Computed values

## tetragonal PbTiO₃
LAK results
remark: doubtful: it includes the strain energy of another functional's geometry
energy relative to the Pm3̄m phase: -27.06 meV per atom